First-principles data

| Compound | Symmetry | Method | r2SCAN gap with SOC [eV] |
|---|---|---|---|
| C11H19N4O4P | P-1, #2 | r2SCAN with spin–orbit coupling | 4.38 |